bilayer with Mo0.25W0.75S2 on top of HfSSe by r2SCAN+rVV10 → interlayer binding energy 15.92 meV Å⁻², interface spacing 3.399 Å, interfacial dipole step ΔV -0.028 eV
Ca2N on Ge(001) by r2SCAN with HSE06 band edges (remark: this method failed its lab check) → Schottky barrier to the conduction band 0.25 eV, Schottky barrier to the valence band 0.41 eV
I-42d AgInTe2(001) on P-3m1 HfSe2(0001) by r2SCAN+rVV10 with HSE06 band edges → band offset VBM(AgInTe2) − VBM(HfSe2) 0.06 eV, band offset CBM(AgInTe2) − CBM(HfSe2) -0.14 eV
Fe as an interstitial at the interface of SiO2 on Si(001), graded model, 1.69×10¹⁴ per cm² by r2SCAN (remark: energies inside the insulator are largely the cost of charging the slab; an idealized interface; this method failed its lab check) → energy difference, interstitial in the Si interior minus principal interface site -0.08 eV, E_rel of the interface interstitial vs. the main interface site 0.00 eV, ΔE (substituting for O in bulk SiO2, relative to the main interface site) 2.44 eV, energy difference, bulk interstitial in SiO2 minus principal interface site 2.87 eV
rhombohedral Ca2Pt3O8(0001) deposited on cubic ZrO2(111) by r2SCAN+rVV10 with HSE06 band edges → band offset VBM(Ca2Pt3O8) − VBM(ZrO2) 3.23 eV, band offset CBM(Ca2Pt3O8) − CBM(ZrO2) 1.20 eV
Mo(110)/Al2O3(01−12) (corundum structure) by r2SCAN+rVV10 → equilibrium interface separation d_eq 2.04 Å
Ru2B3 on GaAs(001) by r2SCAN → energy per unit interface area 1.49 J/m^2
tetragonal AgInS2(110)/cubic GaAs(110) interface by r2SCAN+rVV10 → ideal work of adhesion 1.37 J/m^2, minimum atom–atom separation across the interface 2.31 Å, interface dipole potential step 0.30 eV